Simulation summary

At the PBE+D3(BJ) level, the neutral vacancy in trigonal Se (27-atom cell, from the pure elements) (remark: doubtful) shows a defect formation energy of 1.31 eV.

At the AM05 level, a neutral zirconium-on-rhodium antisite in Zr2Rh [#140] (24-atom cell, Rh-rich) (remark: doubtful: it includes the strain energy of another functional's geometry) shows a defect formation energy of 3.38 eV.

According to PBEsol, the neutral zinc vacancy in CsCl-type AuZn (32-atom cell, Zn-rich) has a defect formation energy of 0.71 eV.

According to PBEsol, a neutral H interstitial in rock-salt PbSe [Fm-3m] (32-atom cell, from the pure elements) (remark: doubtful) has a defect formation energy of 1.29 eV.

According to r2SCAN, a neutral O vacancy in alpha-Ga2O3 [R-3c] (40-atom cell, O-rich) (remark: doubtful: it includes the strain energy of another functional's geometry) has a defect formation energy of 5.25 eV.

According to rev-vdW-DF2, a neutral molybdenum-on-tellurium antisite in MoSTe [#164] (under +3% of biaxial strain in the (0001) plane (on the ordered crystal's own axes), 24-atom cell, from the pure elements) has a defect formation energy of 4.20 eV.

According to PBEsol, the neutral iron vacancy in KFeSe2 [#15] (32-atom cell, from the pure elements) has a defect formation energy of 2.15 eV.

At the r²SCAN+D3(BJ)-ATM level, a neutral Sn-on-Ge antisite (site 2 of 4) in SnGe4 [C2/m] (30-atom cell, Ge-rich) (remark: doubtful: it includes the strain energy of another functional's geometry) shows a defect formation energy of -0.11 eV.

According to PET-OMat-S (machine-learned potential), the neutral selenium vacancy in GeSe [#62] (under +2% of biaxial strain in the (100) plane, 32-atom cell, Se-rich) (remark: doubtful: it includes the strain energy of another functional's geometry) has a defect formation energy of 2.27 eV.

According to PBEsol, a neutral O vacancy (site 4 of 6) in MgZn2O3 [P3m1] (36-atom cell, from the pure elements) has a defect formation energy of 3.83 eV.

According to PBE, a neutral As vacancy (site 4 of 4) in Ba2As2Se5 [P21] (36-atom cell, from the pure elements) has a defect formation energy of 1.38 eV.

According to PBE, a neutral Mo vacancy (site 2 of 2) in delta-MoN [P63mc] (32-atom cell, Mo-rich) has a defect formation energy of 0.98 eV.